Calculated properties

Crystal	Symmetry	System	Method	Remark	γ_surf [J/m²]
RuNi3Al4(110)	P4/mmm	6.2-Å-thick slab	r2SCAN+rVV10	-	2.11
Pt2NiZn(100)	I4/mmm	7.8-Å-thick slab	DFT-PBEsol	-	2.10
Ag2Zn2TeO6	C2/m	(010) surface, 13.8 Å film	hybrid DFT (HSE06)	-	0.53
TiNi5(010)	Cmmm	5.3-Å-thick slab	SevenNet-l3i5 (machine-learned potential)	-	1.83
Ti2NbGe6(001)	C222	13.5-Å-thick slab	r2SCAN+D3(BJ)	-	2.05
Nb2CuZn3(10-10)	P63/mmc	8.7-Å-thick slab	DFT-PBEsol	-	2.04
CaSc4Zn5(101)	P4/mmm	13.2-Å-thick slab	DFT (LDA)	doubtful: it includes the strain energy of another functional's geometry	1.57
Zr3Ga3Al	C2/m	(001) surface, 12.6 Å film	DFT (r2SCAN)	-	1.93